First-principles data

We ran r2SCAN+D3(BJ) on LuBrI2 in P21/m (+0.75% biaxial strain in the (010) plane) and found that its maximum first-shell bond length around iodine is 3.027 Å and its strain along the (010) plane normal is -0.143 %.